Task: estimate the r2SCAN+U+rVV10 result for ordered CuI0.5Cl1.5 [No. 6].
Answer: magnetic moment per atom 0.00 μ_B/atom